Calculated properties

According to r2SCAN+rVV10, a 5-layer stack of MoS2 in AbA BcB CaC BcB CaC stacking (sites labeled bottom to top, uppercase for anions and lowercase for cations) has a cell parameter a (kept at the isolated-layer value) of 3.171 Å, a potential step (top vacuum minus bottom vacuum) of -110.8 mV and an out-of-plane 2D polarization (positive upward) of -0.981 pC/m. At the rev-vdW-DF2 level, a stack of α-In2Se3 (fourfold side up), α-In2Se3 (fourfold side down) and α-In2Se3 (fourfold side down) (bottom to top) in AcBbA BcCaB CaAbC stacking (sites labeled bottom to top, uppercase for anions and lowercase for cations) (remark: not checked against measurements) shows a cell parameter a (kept at the isolated-layer value) of 4.057 Å. At the rev-vdW-DF2 level, a 3-layer stack of WSe2 in AbA BcB CaC stacking (sites lettered from the bottom, anions in capitals) (remark: not checked against measurements) shows a cell parameter a (kept at the isolated-layer value) of 3.299 Å, a layer-layer binding energy per vdW interface of 22.40 meV/Å^2, a potential step (top vacuum minus bottom vacuum) of -106.7 mV and an out-of-plane 2D polarization (positive upward) of -0.945 pC/m. According to optB86b-vdW, a 5-layer stack of WS2 in AbA BcB CaC AbA CaC stacking (sites labeled bottom to top, uppercase for anions and lowercase for cations) (remark: not checked against measurements) has a cell parameter a (kept at the isolated-layer value) of 3.168 Å, a layer-layer binding energy per vdW interface of 25.10 meV/Å^2, a potential step (top vacuum minus bottom vacuum) of -115.3 mV and an out-of-plane 2D polarization (positive upward) of -1.021 pC/m.